Computed values

AlFr6Sb3 in P2_1/m was studied in r2SCAN+rVV10, where its density equals 6.27 g cm⁻³ and its decomposition energy (negative if stable) equals -55 meV atom⁻¹. Within r2SCAN+U, Co7Te3O20 in P2/m is found to have an energy of the lowest non-ferromagnetic order relative to the ferromagnetic state of 304.4 meV per magnetic atom. The (311) surface plane of ZnPtIr2Ti2 in Cmmm was studied in DFT (r2SCAN), where its surface energy σ equals 1.60 J m-2. The H interstitial in AgLuBaSe3 in Cmcm was studied in the study of a defect (r2SCAN, against HSE06's band edges), where its mid-gap defect formation energy in the most favourable chemical-potential limit equals 1.94 eV and its ΔE_form(H_i, q = +1) at the VBM equals 0.89 eV. The (010) surface plane of CdMg3S4 in Pmn2_1 (same facet, different termination) was studied in r2SCAN+rVV10, where its surface energy σ equals 0.71 J m-2. Sc3As in Pnma was studied in DFT (r2SCAN), where its heat of formation equals -0.82 eV per atom. Within hybrid DFT (HSE06), Sn3SrO4 in P-62c is found to have a calculated Eg^dir of 2.35 eV. The (112) surface plane of Re2W4NbTa2 in I4/mmm was studied in DFT (r2SCAN), where its surface energy σ equals 3.56 J m-2. The He interstitial in PdNi3Si4 in P2_1/m was studied in DFT (r2SCAN), where its change in the cell's net magnetic moment due to a single helium interstitial equals 0.00 μ_B. Within DFT (r2SCAN), the (100) surface plane of Zn3Cs3As2P in Cmcm is found to have an E_vac − E_VBM of 3.27 eV. Within r2SCAN+rVV10, GaNi3Sb in P-6m2 is found to have an incompressibility of 165 GPa. Within DFT (r2SCAN), Zr2Lu2CsN5 in R-3m is found to have a heat of formation of -1.69 eV per atom. Within r2SCAN with independent particles and HSE06's gap, at long wavelengths, ilmenite SnCdO3 (gap: HSE06, wavelength: 589, thickness: 500) is found to have a zero-frequency IPA refractive index n(0) of 1.99 and a zero-frequency birefringence at the independent-particle level of 0.027. Within DFT (r2SCAN), Au2Cu in I4/mmm is found to have a heat of formation of -0.05 eV per atom. Within hybrid DFT (HSE06), Li6NaRbSi8O20 in P1 is found to have a calculated energy band gap of 5.87 eV. PtSbTe4 in P2/m was studied in r2SCAN+rVV10, where its density equals 8.07 g cm⁻³, its decomposition energy (negative if stable) equals 59 meV atom⁻¹, its atomisation energy per atom equals 3.36 eV per atom and its DOS at the Fermi level equals 0.39 per eV per atom.